DFT results

formula  case  method  remark  result
a-SiO2 with a Si-CH3 coverage of 4.1 nm⁻²  MoOCl4 adsorbed, in-plane cell area 1.45 nm², pressure of the gas 10 Pa  transition-state theory on HSE06-D3(BJ)//r²SCAN+rVV10  not checked against measurements; one patch of a glass that a learned potential made; the slab may have a lower form  log10 of the equilibrium fractional coverage by the intact molecule, ignoring reactions (250 °C) -5.8
gas-phase reaction Hf(NCO)(OMe)3 → Hf(OMe)3 + NCO  -  ωB97M-V//PBE0-D3(BJ)  not checked against measurements  bond dissociation enthalpy at 298 K 527.0 kJ/mol; Gibbs energy of reaction at 298 K and 1 bar 467 kJ/mol; Gibbs energy of reaction at 500 K and 1 bar 423 kJ/mol; Gibbs energy of reaction at 700 K and 1 bar 380 kJ/mol